{"formula": "amorphous Sn64Zr30Zn6 oxide", "xc": "r2SCAN+rVV10", "remark": "a learned potential made the glass", "harmonic heat capacity (100 K) [J/(g K)]": 0.162, "harmonic heat capacity (150 K) [J/(g K)]": 0.248, "harmonic heat capacity (200 K) [J/(g K)]": 0.315, "harmonic heat capacity (250 K) [J/(g K)]": 0.365, "harmonic heat capacity (300 K) [J/(g K)]": 0.401, "harmonic heat capacity (400 K) [J/(g K)]": 0.447}
{"formula": "a-As27Te29Se17S27 (at.%)", "xc": "r2SCAN+rVV10", "remark": "a learned potential made the glass", "electronic dielectric constant": 10.2, "static dielectric constant": 19.7}